First-principles data

Calculations on the ruthenium monovacancy on the mixed aluminum–ruthenium termination of Os2Al3-type Ru2Al3(103) (non-reconstructed surface, lowest-γ termination) with RPBE (remark: the same calculation in r2SCAN missed its lab check on pure metals' adatoms; uses lower magnetic states in which it wasn't relaxed) yield a hopping barrier along [010] of 1.34 eV and an activation energy for diffusion along [010] (formation + migration), stoichiometric crystal at 300 °C of 1.61 eV.